PZT 50/50 in Fm-3m; RPBE (remark: doubtful: it includes the strain energy of another functional's geometry); formation energy -2.17 eV/atom
B2S2Te in I41md; PET-OMat-S (machine-learned potential); formation energy -0.13 eV/atom
In<sub>3</sub>BP<sub>2</sub>As<sub>2</sub> in Pm; PBEsol; formation energy 0.09 eV/atom
rocksalt silver(I) chloride, initially in the B1 phase; PBE; formation energy -0.45 eV/atom; vs lab value: formation enthalpy -127.1 kJ/mol (298 K)